Computed values

Calculations on AlAs(110) (10.0 Å thick layer) with PBEsol yield a surface energy of 0.8 J/m^2.
Calculations on a 2D sheet of MoSeTe in Pm (thickness 1 layer) with rSCAN yield a calculated electronic band gap of 1.4 eV.